With SCAN, we obtain for tetragonal TiPdAu in I4mm (-1.5% biaxial strain in the (110) plane) a volume of 15.4 Å³/atom. With vdW-DF2, we obtain for trigonal TiMoSi<sub>2</sub>C<sub>4</sub> in P3m1 (at 8 GPa) a volume of 11.9 Å³/atom.